{"compound": "dirubidium chromate(210) slab", "space_group": "Pnma", "system": "spin polarization neglected", "method": "r2SCAN+U", "surface energy γ [J m⁻²]": 0.30}